Calculated properties

* Ge(100)-(2×1), with one OH and one H on each dimer, and every OH on the same side of the row, reaction O-H* + Si2Cl6 → O-Si(SiCl3)Cl2* + HCl (first ligand exchange; SiCl3 = trichlorosilyl), 1.28 nm² cell: r2SCAN+rVV10 zero-point correction to the activation barrier (from the adsorbed state) 0.00 eV, zero-point correction to the transition-state energy (relative to the separated reactants) 0.02 eV, zero-point correction to the adsorption energy before reaction 0.03 eV, zero-point correction to the reaction energy (from the separated reactants to the separated products) -0.10 eV
* hydroxylated α-cristobalite SiO<sub>2</sub>(101) with 4.9 single silanols per nm², reaction O-VO(OiPr)2* + H2O → O-VO(OH)(OiPr)* + iPrOH (co-reactant's ligand exchange; following O-H* + VO(OiPr)3 → O-VO(OiPr)2* + iPrOH; the grafted V is bonded to one O of the surface), A = 1.63 nm² per surface cell: r2SCAN+rVV10 (remark: the reference surface relaxed to a lower form) zero-point correction to the activation barrier (from the adsorbed state) -0.07 eV, zero-point correction to the transition-state energy (relative to the separated reactants) 0.04 eV, zero-point correction to the adsorption energy before reaction 0.11 eV, zero-point correction to the reaction energy (from the separated reactants to the separated products) 0.11 eV
* a-Al<sub>2</sub>O<sub>3</sub> with 7.2 OH/nm², reaction O-H* + AlMe3 → O-AlMe2* + CH4 (first ligand exchange), A = 1.11 nm² per surface cell: r2SCAN+rVV10 (remark: one patch of a glass that a learned potential made) zero-point correction to the activation barrier (from the adsorbed state) -0.10 eV, zero-point correction to the transition-state energy (relative to the separated reactants) 0.00 eV, zero-point correction to the adsorption energy before reaction 0.09 eV, zero-point correction to the reaction energy (from the separated reactants to the separated products) 0.07 eV
* clean InAs(001)-β2(2×4), reaction HCl(g) → Cl* + H* (dissociative adsorption) at the two atoms of one dimer (bare As and bare As), the dimer is a top one, 2.96 nm² cell: r2SCAN+rVV10 zero-point correction to the activation barrier (from the adsorbed state) -0.04 eV, zero-point correction to the transition-state energy (relative to the separated reactants) -0.01 eV, zero-point correction to the adsorption energy before reaction 0.04 eV, zero-point correction to the reaction energy (from the separated reactants to the product) 0.04 eV
* hydroxylated rutile SnO2(110), with 4.7 terminal OH and 4.7 bridging OH per nm², reaction O-Sn(tBu)(NMe2)2* + H2O → O-Sn(tBu)(NMe2)(OH)* + HNMe2 (co-reactant's ligand exchange; following O-H* + Sn(tBu)(NMe2)3 → O-Sn(tBu)(NMe2)2* + HNMe2; the grafted Sn is bonded to one O of the surface), 1.29 nm² cell: r2SCAN+rVV10 (remark: sensitive to the slab's thickness) zero-point correction to the activation barrier (from the adsorbed state) -0.13 eV, zero-point correction to the transition-state energy (relative to the separated reactants) 0.00 eV, zero-point correction to the adsorption energy before reaction 0.13 eV
* (100)-oriented Si<sub>0.5</sub>Ge<sub>0.5</sub> with a 2×1 surface whose dimer atoms each carry one H, etch step (*Si)Si(OH)3 + H2O(g) → *SiH + Si(OH)4(g) (H2O breaking the last Si-Si back bond; once the site has reacted with 2 H2O), starting coordination of the Si site: 3 O at 1.63, 1.64, 1.64 Å + 1 Si at 2.35 Å, scissile bond 2.35 Å, A<sub>cell</sub> = 1.22 nm²: r2SCAN+rVV10 (remark: one random arrangement of the alloy) zero-point correction to the activation barrier (from the adsorbed state) 0.00 eV, zero-point correction to the transition-state energy (relative to the separated reactants) 0.10 eV, zero-point correction to the adsorption energy before reaction 0.11 eV
* (100) silicon with a 2×1 dimer reconstruction and every dimer atom singly F-terminated, etch step Cl2(g) → Cl (on a further Si and a further Si) + Cl (on the site's own Si), with the surface's Si-Si parted (the first reaction of Cl2 near the Si-Si back bond of (*Si)2SiF2; once the site has reacted with 1 F2), simulation cell of 1.18 nm²: r2SCAN+rVV10 zero-point correction to the activation barrier (from the adsorbed state) 0.00 eV, zero-point correction to the transition-state energy (relative to the separated reactants) 0.01 eV, zero-point correction to the adsorption energy before reaction 0.02 eV, zero-point correction to the reaction energy (from the separated reactants to the product) 0.02 eV
* beta-Si<sub>3</sub>N<sub>4</sub> (0001) surface bearing 6.0 NH<sub>2</sub> and 6.0 NH per nm², etch step (*N)2SiF2 + H(g) → (*N)SiF2• + *NH (H• breaking the Si-N back bond, from the N side; once the site has reacted with 1 HF; the site also has a dative bond to *NH2), surface area of 1.50 nm² per cell: r2SCAN+rVV10 zero-point correction to the activation barrier (from the adsorbed state) -0.03 eV, zero-point correction to the adsorption energy before reaction 0.13 eV
* clean GaAs(110), reaction PH3(g) → PH2* + H* (dissociative adsorption; PH2 goes to the Ga atom and H to the As atom) at two top atoms that face each other across a trough (bare Ga and bare As), 1.35 nm² cell: r2SCAN+rVV10 zero-point correction to the activation barrier (from the adsorbed state) -0.11 eV, zero-point correction to the transition-state energy (relative to the separated reactants) -0.04 eV, zero-point correction to the adsorption energy before reaction 0.08 eV, zero-point correction to the reaction energy (from the separated reactants to the product) 0.03 eV